According to ωB97X-D3(BJ), the gas-phase protolysis Mo((CH3)3CN)2Cl2 + N2H4 → Mo((CH3)3CN)2(NH2NH)Cl + HCl has a newly formed Mo–N bond distance in product 1 of 2.00 Å, a Mayer bond order between the newly bonded Mo and N atoms in the first product of 1.25, a Hirshfeld partial charge on the Mo atom of the first product of 0.69 e, a H–Cl internuclear separation for the new bond in the second-listed product of 1.28 Å and a Mayer bond order between the newly bonded H and Cl atoms in the second product of 0.99.